At the PBEsol+D3(BJ) level, orthorhombic GeO8SiSn2 [Cmm2, #35] shows an effective mass of electrons of 0.23 mₑ.
At the LDA level, SnSiO4 [C2] shows an effective mass of electrons of 0.71 mₑ.
At the GGA-PBEsol level, a freestanding sheet of MoO3 (remark: doubtful) shows an effective mass of electrons of 0.67 mₑ.
At the rev-vdW-DF2 level, moschelite (HgI) [I4/mmm, #139] (1 GPa) shows an effective mass of electrons of 0.16 mₑ.
According to SCAN, rhombohedral ordered Sc0.5In0.5N [R-3m, #166] has an effective mass of electrons of 0.72 mₑ.
At the revPBE+D3(BJ) level, α-HNaO [Cmcm, #63] (uniaxial strain ε = -1.5% along [100]) shows an effective mass of electrons of 0.52 mₑ.
At the GGA-PBEsol level, trigonal AlGaInP3 [P3m1, #156] ((0001) plane strained biaxially by +1%) shows an effective mass of electrons of 0.12 mₑ.
At the SCAN level, tetragonal K3O8Ta [I-42m, #121] ((001) plane strained biaxially by -1.6%) shows an effective mass of electrons of 1.55 mₑ.
According to LDA, GeBi4Te7 [P-3m1] (at 1 GPa) has an effective mass of electrons of 0.11 mₑ. Experimentally, GeBi4Te7 (P-3m1) has an electron mass of 0.27 m_e (conductivity mass, strongly degenerate n-type, reflectivity).
At the GGA-PBE level, orthorhombic K5RbS6 [Amm2, #38] shows an effective mass of electrons of 0.53 mₑ.
According to PBE+SOC, GaAlP2 [R3m] (+3% uniaxial strain along [1-100]) (remark: doubtful) has an effective mass of electrons of 0.14 mₑ.
At the GGA-PBE level, gamma-MgH2 [Pbcn] (+2% biaxial strain in the (001) plane, other dimensions held) (remark: doubtful) shows an effective mass of electrons of 0.52 mₑ.
According to r²SCAN, Sr2HfZrO6 [Amm2] has an effective mass of electrons of 0.72 mₑ.
At the GGA-PBE level, rhombohedral ordered Si0.5Sn0.5 [R3m, #160] (remark: doubtful: the gap is so narrow that the bands may be inverted) shows an effective mass of electrons of 0.12 mₑ.
According to GGA-PBEsol, orthorhombic O4ScTa [Cmmm, #65] (same cell size and shape as AlTaO4) (remark: doubtful) has an effective mass of electrons of 0.68 mₑ.
According to PBE+D3(BJ), Li2PbGeS4 [I-4] (on the lattice of Li2PbGeSe4) has an effective mass of electrons of 1.15 mₑ.
At the r²SCAN level, KScSn2O6 [Amm2] shows an effective mass of electrons of 0.26 mₑ.
At the WC level, trigonal N2SiZn [P3m1, #156] shows an effective mass of electrons of 0.22 mₑ.
According to PBE+D3, tetragonal Ca3Cl2Ga2O5 [I4/mmm, #139] has an effective mass of electrons of 0.39 mₑ.
According to vdW-DF2, monoclinic BaO12Sb4Sr [P2/m, #10] has an effective mass of electrons of 0.40 mₑ.
At the GGA-PBEsol level, AuScO2 [P63/mmc] (+3% biaxial strain in the (0001) plane, other dimensions held) shows an effective mass of electrons of 0.64 mₑ.
According to r²SCAN, monoclinic O9Pb3SnZr2 [Cm, #8] has an effective mass of electrons of 0.38 mₑ.
According to r²SCAN, hexagonal ordered Na0.5Li0.5S [P6_3/mmc, #194] ((0001) plane strained biaxially by +0.75%) has an effective mass of electrons of 0.44 mₑ.
At the LDA level, HfSnO4 [Cmmm] (+1.6% biaxial strain in the (100) plane, other dimensions held) shows an effective mass of electrons of 0.34 mₑ.